{"compound": "α-cristobalite SiO2(101) at a hydroxyl coverage of 4.9 nm⁻² (one OH per silanol Si)", "system": "reaction O-SiHCl(OH)* + H2O → O-SiH(OH)2* + HCl (co-reactant's ligand exchange; following O-H* + SiHCl3 → O-SiHCl2* + HCl and then O-SiHCl2* + H2O → O-SiHCl(OH)* + HCl; the grafted Si is bonded to one O of the surface), periodic cell with a 1.63 nm² cross section", "method": "RPBE//r2SCAN+rVV10", "remark": "r2SCAN+rVV10 missed its lab check on barriers; a higher saddle may lie on the way", "activation barrier (largest rise from a minimum to a saddle) [eV]": 1.15, "transition-state energy (relative to the separated reactants) [eV]": 0.78, "reverse barrier (largest rise from a minimum to a saddle) [eV]": 0.88}
{"compound": "Ge(111), with one H on each top Ge atom", "system": "etch step (*Ge)GeCl3 + HF(g) → *GeH + GeCl3F(g) (HF breaking the last Ge-Ge back bond), 1.25 nm² cell", "method": "RPBE//r2SCAN+rVV10", "remark": "r2SCAN+rVV10 missed its lab check on barriers", "activation barrier (from the adsorbed state) [eV]": 2.23, "transition-state energy (relative to the separated reactants) [eV]": 2.19, "reverse barrier (from the adsorbed products) [eV]": 2.01}
{"compound": "β-Si3N4(0001) (NH2: 6.0/nm², NH: 6.0/nm²)", "system": "reaction N-TaCl4* + N2H4 → N-TaCl3(NHNH2)* + HCl (co-reactant's ligand exchange; following N-H* + TaCl5 → N-TaCl4* + HCl; the grafted Ta is bonded to one N of the surface; one surface proton has also moved), periodic cell with a 1.50 nm² cross section", "method": "rev-vdW-DF2//r2SCAN+rVV10", "remark": "r2SCAN+rVV10 missed its lab check on barriers; a higher saddle may lie on the way; other bonds change too", "activation barrier (from the adsorbed state) [eV]": 1.15, "transition-state energy (relative to the separated reactants) [eV]": 0.24, "reverse barrier (from an intermediate) [eV]": 0.41}